First-principles data

crystal & symmetry & case & theory & remark & result \\
\hline
lead diselenide & Pa$\bar{3}$ & Cl on the Se site, 1 out of 16 & r²SCAN & - & ΔE$_{sub}$ -0.96 eV \\
Bi$_{2}$RbCsO$_{5}$ & P1 & - & mTASK & doubtful & directionally averaged hole effective mass (harmonic mean) 1.163 m_0 \\
AuHf$_{3}$N & Pm$\bar{3}$m & - & MS-PBEl & - & density of states N(E) averaged over approximately E$_{F}$ ± 0.4 eV 0.530 states/eV per atom \\
Ti$_{2}$HfC$_{2}$ (11$\bar{2}$0) surface & R$\bar{3}$m & film 9.4 angstroms in thickness & r2SCAN+SOC & - & density of states N(E) averaged over approximately E$_{F}$ ± 0.2 eV 0.662 states/eV per atom \\
uranium antimonide & Pm$\bar{3}$m & Bi on the Sb site, 1 out of 16 & PET-OMat-S (machine-learned potential) & - & ΔE$_{sub}$ 0.70 eV \\
Ag$_{2}$Pd$_{3}$Pt & P2$_{1}$/m & - & GGA-PBEsol & - & lowest q = 0 optical phonon frequency ν$_{opt}$ (minus sign if imaginary) 59.05 cm-1 \\
NiTiSi$_{4}$ & C2/m & neutral Ni-on-Si antisite defect (next to 3 Si and 4 Ti), 36-atom cell, μ$_{i}$ = μ$_{i}$(pure element) & r²SCAN & - & defect formation enthalpy ΔH$_{f}$ 0.56 eV \\
NiSr$_{2}$Ge & R3m & neutral Ni-on-Ge antisite defect, cell size N$_{atoms}$ = 28 & GGA-PBEsol & - & density of states N(E) averaged over approximately E$_{F}$ ± 0.4 eV 0.862 states/eV per atom \\